Simulation summary

GGA-PBEsol run on AlBN2 [P3m1], -2.25% uniaxial strain along [1-100], other dimensions held finished: conduction-band effective mass = 0.49 m0
r²SCAN run on zincblende SiC, +1% uniaxial strain along [110] finished: conduction-band effective mass = 0.30 m0 [experiment: unstrained SiC (3C, F-43m): electron mass = 0.32 m_e (conductivity)]
GGA-PBE run on AlBNP [P3m1], -0.5% uniaxial strain along [11-20] (remark: doubtful) finished: conduction-band effective mass = 0.27 m0
LDA run on Li2O [Fm-3m] finished: conduction-band effective mass = 0.50 m0
LDA run on Sr2AsBr [R-3m] finished: conduction-band effective mass = 0.21 m0
GGA-PBE run on half-Heusler HfPtGe, +2.4% uniaxial strain along [001], other dimensions held (remark: doubtful) finished: conduction-band effective mass = 0.28 m0
SCAN run on AlPS4 [I-4] finished: conduction-band effective mass = 0.84 m0
TPSS run on NaSbF6 [Fm-3m], +3% uniaxial strain along [111], other dimensions held finished: conduction-band effective mass = 0.99 m0
r²SCAN run on ordered Li2Se0.5S0.5 [R-3m], 1 + 1 superlattice finished: conduction-band effective mass = 0.39 m0
PBE+D3(BJ) run on ZnSiN2 [R3m], -0.75% biaxial strain in the (0001) plane finished: conduction-band effective mass = 0.23 m0
GFN1-xTB (tight binding) run on cubic BAs [F-43m], -0.8% biaxial strain in the (111) plane finished: conduction-band effective mass = 0.35 m0
GLLB-SC run on CsCaH3 [Pm-3m] finished: conduction-band effective mass = 0.48 m0
revTPSS run on rocksalt MgS, at 5 GPa finished: conduction-band effective mass = 0.35 m0
PBEsol+U run on NaLiCo2O4 [R-3m], 1 + 1 superlattice finished: conduction-band effective mass = 1.31 m0
PBE+rVV10L run on wurtzite BP [P63mc], +1.6% biaxial strain in the (11-20) plane finished: conduction-band effective mass = 0.35 m0 [experiment: unstrained BP (zincblende, F-43m): electron mass = 0.67 m_e (300 K)]
GGA-PBEsol run on PbFCl-type SrFCl finished: conduction-band effective mass = 0.54 m0